| crystal | space group | functional | result |
|---|---|---|---|
| Cu3NbSe3S | R3m | r2SCAN meta-GGA | pressure derivative of the band gap -12.9 meV/GPa; theoretical dE_g/d ln V 0.51 eV; theoretical a_V (lowest direct gap) 0.76 eV; bulk modulus B 39.7 GPa |
| Na3Li3In2F12 | Ia-3d | r2SCAN meta-GGA | pressure derivative of the band gap 35.7 meV/GPa; theoretical dE_g/d ln V -1.57 eV; theoretical a_V (lowest direct gap) -1.57 eV; bulk modulus B 44.0 GPa |
| YbBi2O4Br | P4/mmm | r2SCAN meta-GGA | pressure derivative of the band gap 20.2 meV/GPa; theoretical dE_g/d ln V -1.37 eV; theoretical a_V (lowest direct gap) -1.39 eV; log-log slope of magnetic moment versus volume -0.04; bulk modulus B 67.5 GPa |
| ZrGe2O6 | C2/c | r2SCAN meta-GGA | pressure derivative of the band gap 37.3 meV/GPa; theoretical dE_g/d ln V -3.18 eV; theoretical a_V (lowest direct gap) -4.15 eV; bulk modulus B 85.1 GPa |
| Cd4BeTe5 | I-4 | r2SCAN+rVV10 | pressure derivative of the band gap 79.7 meV/GPa; theoretical dE_g/d ln V -3.65 eV; theoretical a_V (lowest direct gap) -3.65 eV; bulk modulus B 45.7 GPa |
| C12H9FN2O | Cc | r2SCAN+rVV10 | pressure derivative of the band gap -53.1 meV/GPa; theoretical dE_g/d ln V 0.63 eV; theoretical a_V (lowest direct gap) 0.47 eV; bulk modulus B 11.9 GPa |
| MgGaF5 | Immm | r2SCAN meta-GGA | pressure derivative of the band gap 69.4 meV/GPa; theoretical dE_g/d ln V -7.03 eV; theoretical a_V (lowest direct gap) -7.03 eV; bulk modulus B 101 GPa |
| LaBiO4 | C2/c | r2SCAN meta-GGA | pressure derivative of the band gap 19.6 meV/GPa; theoretical dE_g/d ln V -2.36 eV; theoretical a_V (lowest direct gap) -2.26 eV; bulk modulus B 120 GPa |